{"formula": "reaction CHCHCHCHCO* + O* → CCHCHCHCO* + OH* on the Rh(111) surface", "xc": "harmonic transition-state theory on r2SCAN+rVV10//rev-vdW-DF2", "remark": "the same calculation in rev-vdW-DF2 missed its lab check on barriers; the slab's lower magnetic state isn't used", "log10 of the forward rate constant in s⁻¹ (200 °C, per site at unit coverages)": -2.5, "log10 of the forward rate constant in s⁻¹ (300 °C, per site at unit coverages)": 0.3, "log10 of the forward rate constant in s⁻¹ (400 °C, per site at unit coverages)": 2.3, "log10 of the backward rate constant in s⁻¹ (300 °C, per site at unit coverages)": 1.4}
{"formula": "reaction CH3C(CH2)CH2* → tmm* + H* on Si-terminated tetragonal WSi2(112)", "case": "tmm: trimethylenemethane", "xc": "harmonic transition-state theory on r2SCAN+rVV10//rev-vdW-DF2", "remark": "the same calculation in rev-vdW-DF2 missed its lab check on barriers", "log10 of the forward rate constant in s⁻¹ (200 °C)": 2.7, "log10 of the forward rate constant in s⁻¹ (300 °C)": 4.5, "log10 of the forward rate constant in s⁻¹ (400 °C)": 5.8, "log10 of the backward rate constant in s⁻¹ (300 °C, per site at unit coverages)": 0.8}
{"formula": "the reaction CH3CH2CH2C* → CH3CH2CHC* + H* on Al/Rh-terminated RhAl(110)", "xc": "harmonic transition-state theory on optB88-vdW//rev-vdW-DF2", "remark": "the same calculation in rev-vdW-DF2 missed its lab check on barriers", "log10 of the forward rate constant in s⁻¹ (200 °C)": 8.2, "log10 of the forward rate constant in s⁻¹ (300 °C)": 8.9, "log10 of the forward rate constant in s⁻¹ (400 °C)": 9.4, "log10 of the backward rate constant in s⁻¹ (300 °C, per site at unit coverages)": 6.4}
{"formula": "reaction CHCHCH2O* + O* → CCHCH2O* + OH* on the Co(0001) surface", "xc": "harmonic transition-state theory on RPBE//rev-vdW-DF2", "log10 of the forward rate constant in s⁻¹ (200 °C, per site at unit coverages)": 3.8, "log10 of the forward rate constant in s⁻¹ (300 °C, per site at unit coverages)": 5.4, "log10 of the forward rate constant in s⁻¹ (400 °C, per site at unit coverages)": 6.6, "log10 of the backward rate constant in s⁻¹ (300 °C, per site at unit coverages)": 5.5}